According to Quantum ESPRESSO (PBE, equivalent core), HO–Si(NH)–O–Si–H dimers at +1.5% strain has a ΔE$_B$(O 1s) of 0.35 eV and a Si 2p binding energy shift of the right atom of 1.22 eV. According to VASP (PBE, initial state), HCC–Si(NH)–Si–OCH3 dimers at −1% strain has a ΔE$_B$(O 1s) of -0.02 eV and a 2p core-level shift (CLS) of the left silicon atom of 0.40 eV. At the VASP (PBE, initial state) level, the H$_3$C-Si(O)(O)-O-Si(O)(O)-NH$_2$ dimer configuration (ε = +0.5%) shows a ΔE$_B$(O 1s) of -0.21 eV and a Si 2p binding energy shift of the right atom of 1.19 eV. At the VASP (PBE, half hole) level, the H$_2$N-Si-O-Si(NH)-H dimer configuration shows a ΔE$_B$(O 1s) of -0.79 eV and a Si 2p binding energy shift of the right atom of 1.35 eV. At the VASP (PBE, initial state) level, the HO–Si(μ-O)Si(O)(O)–OCH$_3$ dimer subjected to +0.5% strain shows a ΔE$_B$(O 1s) of -0.50 eV and a Si 2p binding energy shift of the right atom of 1.82 eV. At the Quantum ESPRESSO (PBE, equivalent core) level, the H$_2$N–Si–CH$_2$–Si(NH)(O)–F surface dimer under +1.5% strain shows a ΔE$_B$(O 1s) of -0.66 eV and a Si 2p binding energy shift of the right atom of 3.39 eV. At the VASP (PBE, initial state) level, the Si(O)–O–Si dimer terminated by HS (left) and CH$_3$ (right) under +1% strain shows a ΔE$_B$(O 1s) of -0.33 eV, a 2p core-level shift (CLS) of the left silicon atom of 0.95 eV and a Si 2p binding energy shift of the right atom of 0.35 eV.